First-principles data

According to PET-OMat-S (machine-learned potential), Pt4Ni4Ge3Si5 (Pm) has a volume of 14.3 Å3/atom.